Calculated properties

r2SCAN run on Na as an interstitial at the interface of SiO2 on Si(001), abrupt model, 1.69×10¹⁴ per cm² (remark: includes band bending; a lone dopant may differ; an idealized interface; this method failed its lab check) finished: upward shift of the SiO2 band edges relative to silicon caused by the dopant = -2.24 eV